Computed values

a free-standing (-101) film of 8 cation layers cut from monoclinic (P21/c) ZrO2 (at -1.5% biaxial strain, bare) was studied in r²SCAN+rVV10 (remark: the same calculation in HSE06 missed its lab check; the k-mesh can miss a band edge), where its average bulk-referenced IP of the two surfaces equals 6.79 eV.